First-principles data

PW91 run on orthorhombic Al₂CuAg(100) slab (Imm2), film 4.4 angstroms in thickness finished: density of states within about 0.2 eV of the Fermi level = 0.513 states/eV per atom
PBE run on Pt2GeCO2 (Pc), (010) surface, 5.4 Å film (remark: doubtful: it includes the strain energy of another functional's geometry) finished: surface energy = 0.28 J/m2
PET-OMAD-S+D3(BJ) (machine-learned potential) run on orthorhombic B₄Al₄P₆SbAs (Imm2) finished: longitudinal speed of sound in a polycrystal = 7.216 km/s, transverse speed of sound in a polycrystal = 3.954 km/s, elastic Debye temperature = 517.8 K
PBE run on monoclinic W₂AlLiO₈ (P2), neutral W self-interstitial, 24-atom cell, chemical potentials of the pure elements finished: formation energy = 2.96 eV